First-principles data

We ran transition-state theory on RPBE//r2SCAN+rVV10 on the reaction O-Hf(MeCp)2(OMe)* + H2O → O-Hf(MeCp)2(OH)* + MeOH (co-reactant's ligand exchange; following O-H* + Hf(MeCp)2Me(OMe) → O-Hf(MeCp)2(OMe)* + CH4; the grafted Hf is bonded to one O of the surface) on α-cristobalite SiO2(101) surface with a single-silanol density of 4.9 nm⁻² (1.63 nm² cell) (remark: r2SCAN+rVV10 missed its lab check on barriers; a higher saddle may lie on the way) and found that its log10 of the rate of crossing the barrier in s⁻¹ (from the gas at 1 Torr, per free site, 100 °C) is -16.1, its log10 of the rate of crossing the barrier in s⁻¹ (from the gas at 1 Torr, per free site, 200 °C) is -12.4, its log10 of the rate of crossing the barrier in s⁻¹ (from the gas at 1 Torr, per free site, 300 °C) is -10.1, its log10 of the rate of crossing the barrier in s⁻¹ (from the gas at 1 Torr, per free site, 400 °C) is -8.4, its log10 of the rate constant of crossing the barrier in s⁻¹ (from the adsorbed state, 100 °C) is -9.1 and its log10 of the rate constant of crossing the barrier in s⁻¹ (from the adsorbed state, 200 °C) is -4.7.